{"formula": "BaLuCuAlO₅", "sg": "P4mm, #99", "case": "with the lattice vectors of BaLuCuFeO₅", "xc": "MVS", "near-Fermi-level density of states (DOS, window half-width ≈ 0.2 eV) [states/eV per atom]": 0.086}
{"formula": "PtPd₇", "sg": "Cmmm, #65", "case": "+3% [001] uniaxial strain", "xc": "r2SCAN", "near-Fermi-level density of states (DOS, window half-width ≈ 0.2 eV) [states/eV per atom]": 2.000, "strain energy Es [meV/atom]": 3.326, "applied uniaxial stress (σ > 0 for tension) [GPa]": 2.623}
{"formula": "Os₆BSi₂", "sg": "P6̄2m, #189", "xc": "r2SCAN", "near-Fermi-level density of states (DOS, window half-width ≈ 0.2 eV) [states/eV per atom]": 0.597}
{"formula": "Zr₂NiAs₂", "sg": "P6₃/mmc, #194", "xc": "MS-PBEl", "near-Fermi-level density of states (DOS, window half-width ≈ 0.2 eV) [states/eV per atom]": 0.185}
{"formula": "TaTi₂S₂Se₄", "sg": "Cm, #8", "case": "biaxially strained by -1.5% in the (001) plane", "xc": "BEEF-vdW", "near-Fermi-level density of states (DOS, window half-width ≈ 0.2 eV) [states/eV per atom]": 0.434}
{"formula": "TiTa₄W₅", "sg": "P4/mmm, #123", "xc": "LDA (VWN)", "near-Fermi-level density of states (DOS, window half-width ≈ 0.2 eV) [states/eV per atom]": 0.910}
{"formula": "CaIrGaSn", "sg": "Cmc2₁, #36", "case": "under 2 GPa pressure", "xc": "HISS", "near-Fermi-level density of states (DOS, window half-width ≈ 0.2 eV) [states/eV per atom]": 0.347}
{"formula": "Rh₂Pd₃", "sg": "R3̄m, #166", "case": "under 2 GPa pressure", "xc": "rSCAN", "near-Fermi-level density of states (DOS, window half-width ≈ 0.2 eV) [states/eV per atom]": 1.679}
{"formula": "BaIr₂Ga₅", "sg": "Immm, #71", "xc": "optPBE-vdW", "near-Fermi-level density of states (DOS, window half-width ≈ 0.2 eV) [states/eV per atom]": 0.464}
{"formula": "MgCuZn₂Se₄", "sg": "I4̄2m, #121", "case": "+2% strain along [100], no Poisson relaxation", "xc": "r2SCAN", "near-Fermi-level density of states (DOS, window half-width ≈ 0.2 eV) [states/eV per atom]": 0.674, "strain energy Es [meV/atom]": 2.100, "applied uniaxial stress (σ > 0 for tension) [GPa]": 1.354}
{"formula": "PbGe₃C₂", "sg": "P3m1, #156", "case": "biaxially strained by -0.75% in the (112̄0) plane", "xc": "r2SCAN", "near-Fermi-level density of states (DOS, window half-width ≈ 0.2 eV) [states/eV per atom]": 0.102, "strain energy Es [meV/atom]": 1.407, "mean in-plane stress σ∥ (positive = tensile) [GPa]": -1.573}
{"formula": "Y3SnN", "sg": "Pm-3m", "xc": "PBEsol", "remark": "doubtful: two programs disagree under PBEsol", "near-Fermi-level density of states (DOS, window half-width ≈ 0.2 eV) [states/eV per atom]": 0.561}
{"formula": "Ti₃Nb₂C₄", "sg": "C2/m, #12", "case": "biaxially strained by -3.6% in the (010) plane", "xc": "PBEsol", "near-Fermi-level density of states (DOS, window half-width ≈ 0.2 eV) [states/eV per atom]": 0.336, "strain energy Es [meV/atom]": 54.39, "mean in-plane stress σ∥ (positive = tensile) [GPa]": -21.67}
{"formula": "K₅PtAgO₂", "sg": "P4/mmm, #123", "xc": "revTPSS", "near-Fermi-level density of states (DOS, window half-width ≈ 0.2 eV) [states/eV per atom]": 0.966}
{"formula": "BaCu2InSe3S", "sg": "Cm", "case": "-4.5% uniaxial strain along [010]", "xc": "r2SCAN", "near-Fermi-level density of states (DOS, window half-width ≈ 0.2 eV) [states/eV per atom]": 0.417, "strain energy Es [meV/atom]": 10.60, "applied uniaxial stress (σ > 0 for tension) [GPa]": -2.904}
{"formula": "Mo₃Co₂NiSi₃", "sg": "P3m1, #156", "case": "-2% [11̄00] uniaxial strain", "xc": "AM05", "near-Fermi-level density of states (DOS, window half-width ≈ 0.2 eV) [states/eV per atom]": 0.614}
{"formula": "NbRu", "sg": "Pm3̄m, #221", "case": "with the lattice vectors of VRu", "xc": "PBEsol", "near-Fermi-level density of states (DOS, window half-width ≈ 0.2 eV) [states/eV per atom]": 1.151, "mean Fermi velocity ⟨vF⟩ [10⁵ m/s]": 4.255, "single-crystal elastic constant C11 [GPa]": 390.6, "single-crystal elastic constant C12 [GPa]": 532.4, "single-crystal elastic constant C44 [GPa]": 145.3}
{"formula": "NbO", "sg": "Pm3̄m, #221", "xc": "N12-SX", "near-Fermi-level density of states (DOS, window half-width ≈ 0.2 eV) [states/eV per atom]": 0.225}
{"formula": "LaYP₂", "sg": "R3̄m, #166", "xc": "LDA", "near-Fermi-level density of states (DOS, window half-width ≈ 0.2 eV) [states/eV per atom]": 0.116}
{"formula": "anti-rutile Ti₂N", "case": "(100) in-plane biaxial strain of +2.4%, no out-of-plane cell relaxation", "xc": "rVV10", "near-Fermi-level density of states (DOS, window half-width ≈ 0.2 eV) [states/eV per atom]": 0.536, "strain energy Es [meV/atom]": 19.77, "mean in-plane stress σ∥ (positive = tensile) [GPa]": 10.00}
{"formula": "MoPt₃", "sg": "Pmmn, #59", "xc": "HSE06", "near-Fermi-level density of states (DOS, window half-width ≈ 0.2 eV) [states/eV per atom]": 0.535, "shear modulus (VRH average) [GPa]": 109.3, "E_VRH [GPa]": 292.5, "Hill-averaged Poisson ratio": 0.338, "speed of sound (longitudinal, polycrystalline) [km s⁻¹]": 4.867, "polycrystalline transverse sound velocity [km s⁻¹]": 2.408}
{"formula": "TiCo₂Al₂", "sg": "R3m, #160", "case": "-3% strain along [0001], no Poisson relaxation", "xc": "MS0", "near-Fermi-level density of states (DOS, window half-width ≈ 0.2 eV) [states/eV per atom]": 0.796, "spin polarisation in the vicinity of the Fermi level [%]": -18.33, "maximum site-projected spin moment [μ_B]": 1.386}
{"formula": "Rh", "sg": "Fm3̄m, #225", "case": "+2.4% strain along [111], no Poisson relaxation", "xc": "WC", "near-Fermi-level density of states (DOS, window half-width ≈ 0.2 eV) [states/eV per atom]": 1.389, "mean Fermi velocity ⟨vF⟩ [10⁵ m/s]": 5.791}
{"formula": "Nb6FeSn2", "sg": "P-62m", "xc": "HSE06", "near-Fermi-level density of states (DOS, window half-width ≈ 0.2 eV) [states/eV per atom]": 0.495}
{"formula": "WC₂", "sg": "R3̄m, #166", "case": "with the lattice vectors of WB₂", "xc": "r2SCAN", "near-Fermi-level density of states (DOS, window half-width ≈ 0.2 eV) [states/eV per atom]": 0.324, "mean Fermi velocity ⟨vF⟩ [10⁵ m/s]": 7.743}
{"formula": "Hf4AlC2Se", "sg": "P-6m2", "case": "-0.75% biaxial strain in the (0001) plane", "xc": "SG4", "near-Fermi-level density of states (DOS, window half-width ≈ 0.2 eV) [states/eV per atom]": 0.201, "strain energy Es [meV/atom]": 1.929, "mean in-plane stress σ∥ (positive = tensile) [GPa]": -2.543}
{"formula": "WNb₂S₄Se₂", "sg": "P3m1, #156", "xc": "LAK", "near-Fermi-level density of states (DOS, window half-width ≈ 0.2 eV) [states/eV per atom]": 0.667}
{"formula": "CrIr₃Ru₂", "sg": "Amm2, #38", "case": "-1.5% [010] uniaxial strain", "xc": "r2SCAN", "near-Fermi-level density of states (DOS, window half-width ≈ 0.2 eV) [states/eV per atom]": 0.736, "strain energy Es [meV/atom]": 5.909, "applied uniaxial stress (σ > 0 for tension) [GPa]": -9.196}
{"formula": "Y4STe5", "sg": "C2/m", "xc": "r2SCAN", "near-Fermi-level density of states (DOS, window half-width ≈ 0.2 eV) [states/eV per atom]": 0.091, "shear modulus (VRH average) [GPa]": 20.21, "E_VRH [GPa]": 50.71, "Hill-averaged Poisson ratio": 0.255, "speed of sound (longitudinal, polycrystalline) [km s⁻¹]": 3.460, "polycrystalline transverse sound velocity [km s⁻¹]": 1.985}
{"formula": "SrNbF₆", "sg": "Fm3̄m, #225", "case": "-3.6% [110] uniaxial strain", "xc": "PBEsol", "near-Fermi-level density of states (DOS, window half-width ≈ 0.2 eV) [states/eV per atom]": 1.729, "strain energy Es [meV/atom]": 2.178, "applied uniaxial stress (σ > 0 for tension) [GPa]": -0.697}
{"formula": "Au2SnSb2", "sg": "R-3m", "case": "-1.5% biaxial strain in the (0001) plane", "xc": "PBEsol", "near-Fermi-level density of states (DOS, window half-width ≈ 0.2 eV) [states/eV per atom]": 0.474, "mean in-plane stress σ∥ (positive = tensile) [GPa]": -0.541}
{"formula": "Sc₄Se", "sg": "Cmce, #64", "xc": "LDA", "near-Fermi-level density of states (DOS, window half-width ≈ 0.2 eV) [states/eV per atom]": 1.449}